Simulation summary

GeSi2Se6 (space group C2/c) by HSEsol, of the electrons alone, at long wavelengths -> birefringence δ 0.165, n 2.538